{"formula": "Ta3V2TiGe3", "sg": "Amm2", "xc": "rSCAN", "remark": "doubtful: it includes the strain energy of another functional's geometry", "energy relative to the composition-weighted average of TiTaGe and VTaGe in their P-62m forms [meV atom⁻¹]": 20.67}